* HfPtS4 [C2/m, No. 12]: rev-vdW-DF2 (remark: doubtful) directional harmonic mean hole mass ⟨1/mh*⟩⁻¹ 1.005 mₑ
* ordered Cs2CaCl2I0.5Br1.5 [Amm2, No. 38], uniaxial strain ε = -0.5% along [010]: DFT (LDA) (remark: doubtful) directional harmonic mean hole mass ⟨1/mh*⟩⁻¹ 1.711 mₑ
* BeCu2I4 [I-42m, No. 121]: GFN1-xTB (tight binding) directional harmonic mean hole mass ⟨1/mh*⟩⁻¹ 0.878 mₑ, G_Hill 14.29 GPa, VRH-averaged elastic modulus E 36.29 GPa, C11 36.00 GPa, C12 17.19 GPa
* Y2Si2O7 [P21/m]: DFT-PBEsol directional harmonic mean hole mass ⟨1/mh*⟩⁻¹ 4.236 mₑ